{"compound": "Al2Ru7CoTi6", "space_group": "#5", "method": "DFT-HSE06", "electronic density of states near the Fermi level (within about 0.4 eV) [states/eV per atom]": 0.187}
{"compound": "Hf4O(0 1 0) slab", "space_group": "#43", "system": "thickness t = 13.9 Å", "method": "DFT-PBEsol", "electronic density of states near the Fermi level (within about 0.2 eV) [states/eV per atom]": 0.833}
{"compound": "alpha-MoGe2", "lab value": "MoGe2 (phase not stated): band gap = 0 eV (metallic, no gap)", "method": "DFT-r2SCAN", "computed band gap [eV]": 0.00}
{"compound": "CaRbCsCl4(1 0 0) slab", "space_group": "#107", "system": "thickness t = 5.3 Å", "method": "DFT-r2SCAN", "surface energy σ [J/m²]": 0.17}
{"compound": "Ge2O3", "space_group": "#148", "method": "rev-vdW-DF2", "cell volume per atom [Å³ per atom]": 13.7}
{"compound": "Bi2Ti6N", "system": "(0001)-oriented slab, ~14 Å thick, indexed on the ordered crystal's axes, outermost Bi replaced by Sc", "method": "DFT-r2SCAN", "remark": "doubtful: the cell isn't fully relaxed", "electronic density of states near the Fermi level (within about 0.2 eV) [states/eV per atom]": 1.056, "near-EF spin polarization [%]": 12.01, "maximum atom-resolved spin moment [μB]": 0.693}
{"compound": "Zr5Ge2Sb", "space_group": "#69", "system": "Sb_Ge^0, supercell of 32 atoms", "method": "DFT (LDA)", "electronic density of states near the Fermi level (within about 0.4 eV) [states/eV per atom]": 0.850}
{"compound": "Au3Sn2Sb", "space_group": "C2/c", "system": "(001) surface, 9.5 Å film", "method": "DFT-HSE06", "remark": "doubtful", "electronic density of states near the Fermi level (within about 0.2 eV) [states/eV per atom]": 0.315}
{"compound": "CaSrN4", "space_group": "#5", "system": "Ba_Sr, sublattice concentration 1/4", "method": "DFT-PBEsol", "substitution energy E_sub [eV]": 0.13}
{"compound": "Si2C", "space_group": "#10", "system": "V_C^0 (next to 1 C), supercell of 24 atoms", "method": "DFT (LDA)", "electronic density of states near the Fermi level (within about 0.4 eV) [states/eV per atom]": 0.195}
{"compound": "InAg6Ba2(10-11) slab", "space_group": "#164", "system": "thickness t = 8.2 Å", "method": "DFT-r2SCAN", "average nearest-neighbor distance ⟨dNN⟩ [Å]": 2.894, "slab thickness between the outermost nuclei [Å]": 7.375, "shortest interatomic distance d_min [Å]": 2.743}
{"compound": "Sc6Se2S3", "space_group": "C2/m", "system": "(010) surface, 5.5 Å film", "method": "DFT-PBEsol", "work function [eV]": 3.51}